compound  symmetry  system  theory  avg. screening shift (Sn 3d5/2) [eV]
Sn5P3F2  R-3m, #166  element: Sn  r2SCAN meta-GGA  0.48